v2-sregTM predicts that a (1 0 0)-oriented surface of calcium copper oxide Ca<sub>2</sub>Cu<sub>3</sub>O<sub>5</sub> (Cmmm) (7.7 Å thick film) has a vacuum work function of 4.60 eV.